Calculations on KCuPO4 in P21 with r2SCAN yield an electron density of states mass of 16 m_e, an effective density of conduction states at 300 K of 1.6e+21 per cm³, a distance to the next conduction band of its spin of 0.00 eV, a hole density of states mass of 18 m_e, an effective density of valence states at 300 K of 1.9e+21 per cm³ and a distance to the next valence band of its spin of 0.00 eV. Calculations on KNaYF5 in C2/c with r2SCAN yield an electron density of states mass of 0.63 m_e, an effective density of conduction states at 300 K of 1.3e+19 per cm³, a distance to the next conduction band of 1.75 eV, a hole mass of 24 m_e, a hole density of states mass of 19 m_e and an effective density of valence states at 300 K of 2e+21 per cm³. With r2SCAN, we obtain for SrPtNpO6 in P-31c an electron density of states mass of 9.0 m_e, an effective density of conduction states at 300 K of 6.8e+20 per cm³, a distance to the next conduction band of its spin of 0.00 eV, a distance to the conduction bottom of the other spin of 0.09 eV, a hole mass of 2.1 m_e and a hole density of states mass of 2.6 m_e. With r2SCAN, we obtain for Fr2NpO4 in I4/mmm an electron density of states mass of 6.7 m_e, an effective density of conduction states at 300 K of 4.3e+20 per cm³, a distance to the next conduction band of its spin of 0.00 eV, a hole density of states mass of 39 m_e, an effective density of valence states at 300 K of 6e+21 per cm³ and a distance to the next valence band of its spin of 0.29 eV. With r2SCAN+rVV10, we obtain for BaZnGeSe4 in Ama2 an electron density of states mass of 0.42 m_e, an effective density of conduction states at 300 K of 6.8e+18 per cm³, a distance to the next conduction band of 0.86 eV, a hole mass of 1.1 m_e, a hole density of states mass of 2.4 m_e and an effective density of valence states at 300 K of 9.6e+19 per cm³. With r2SCAN+U, we obtain for Fe2(OH)3Cl in C2/m an electron density of states mass of 0.39 m_e, an effective density of conduction states at 300 K of 6.1e+18 per cm³, a distance to the next conduction band of its spin of 0.33 eV, a distance to the conduction bottom of the other spin of 0.01 eV, a hole mass of 18 m_e and a hole density of states mass of 12 m_e. Calculations on LiGd2FeO6 in R-3 with r2SCAN+U yield an electron density of states mass of 7.5 m_e, an effective density of conduction states at 300 K of 5.1e+20 per cm³, a distance to the next conduction band of its spin of 0.04 eV, a hole mass of 1.5 m_e, a hole density of states mass of 1.8 m_e and an effective density of valence states at 300 K of 6e+19 per cm³. Calculations on RbMn(SO4)2 in C2/m with r2SCAN+U yield an electron density of states mass of 24 m_e, an effective density of conduction states at 300 K of 3e+21 per cm³, a distance to the next conduction band of its spin of 2.31 eV, a hole mass of 7.0 m_e, a hole density of states mass of 8.6 m_e and an effective density of valence states at 300 K of 6.3e+20 per cm³. With r2SCAN+rVV10, we obtain for CsKHgBr4 in P21/m an electron density of states mass of 0.56 m_e, an effective density of conduction states at 300 K of 1.1e+19 per cm³, a distance to the next conduction band of 0.53 eV, a hole mass of 1.2 m_e, a hole density of states mass of 3.9 m_e and an effective density of valence states at 300 K of 2e+20 per cm³. With r2SCAN+rVV10, we obtain for C12H18IN in P21 an electron density of states mass of 7.4 m_e, an effective density of conduction states at 300 K of 5.1e+20 per cm³, a distance to the next conduction band of 0.00 eV, a hole mass of 15 m_e, a hole density of states mass of 13 m_e and an effective density of valence states at 300 K of 1.2e+21 per cm³. Calculations on CrV5(PO4)6 in P1 with r2SCAN+U yield an electron density of states mass of 15 m_e, an effective density of conduction states at 300 K of 1.5e+21 per cm³, a distance to the next conduction band of its spin of 1.14 eV, a distance to the conduction bottom of the other spin of 0.08 eV, a hole mass of 34 m_e and a hole density of states mass of 12 m_e. Calculations on Ca2MnTaO6 in P21/m with r2SCAN+U yield an electron density of states mass of 4.5 m_e, an effective density of conduction states at 300 K of 2.4e+20 per cm³, a distance to the next conduction band of its spin of 1.21 eV, a hole mass of 7.2 m_e, a hole density of states mass of 6.7 m_e and an effective density of valence states at 300 K of 4.4e+20 per cm³.